{"compound": "CsAlF4 (caesium tetrafluoroaluminate)", "space_group": "#119", "method": "RPBE", "ΔHf [eV per atom]": -3.19}
{"compound": "rock-salt vanadium monohydride", "method": "PBEsol", "ΔHf [eV per atom]": -0.25}
{"compound": "RhPt", "space_group": "R-3m", "method": "r2SCAN", "ΔHf [eV per atom]": -0.01}
{"compound": "IrTe2", "space_group": "P-3m1", "method": "LDA", "ΔHf [eV per atom]": -0.19}
{"compound": "WMoN2", "space_group": "P-3m1", "method": "PBEsol", "ΔHf [eV per atom]": -0.73}
{"compound": "GaAlNP", "space_group": "#160", "method": "PBE", "ΔHf [eV per atom]": -0.38}
{"compound": "HfVCN", "space_group": "#160", "method": "r2SCAN", "remark": "doubtful: it includes the strain energy of another functional's geometry", "ΔHf [eV per atom]": -1.20}
{"compound": "ordered Mg0.25Cd0.75O", "space_group": "#6", "method": "PBEsol", "ΔHf [eV per atom]": -1.43}